Simulation summary

We ran ωB97M-V//ωB97X-D3(BJ) on the gas-phase dissociation B(CH2SiMe3)Cl2⁺ → BCl2⁺ + CH2SiMe3 (remark: not checked against measurements) and found that its dissociation energy at 0 K is 2.45 eV. We ran PBEsol + dilute-defect thermodynamics on Al on Mo's site in Mo3Al (Pm-3n) (remark: not checked against measurements) and found that its effective defect formation energy in the stoichiometric compound at low temperature is 1.36 eV. We ran r²SCAN+rVV10 on perovskite SrTiO3 with 2 Zr for Ti in 8 formula units (one quasi-random cell, stress-free, space group Cc, pseudocubic axes a ≤ b ≤ c) (remark: not checked against measurements) and found that its cell parameter a is 3.950 Å, its unit-cell edge length b is 3.950 Å, its cell length c is 3.965 Å, its V per formula unit is 61.88 Å^3, its average bond angle at the anions bridging octahedra is 166.0 ° and its maximum deviation of the cell angles from 90° is 0.2 °. When MoOCl$_{4}$ on mono-H-terminated Si(100)-(2×1), both dimer atoms carrying one H each (coverage 0.85 per nm², reacted: split into MoCl4 (on H) and O (on Si), 1 Mo-O bond opened) is calculated with HSE06-D3//r²SCAN+rVV10 (remark: not checked against measurements; other products may be lower), the adsorption energy with surface reaction, referenced to the gas-phase molecule (exothermic negative) is -2.84 eV.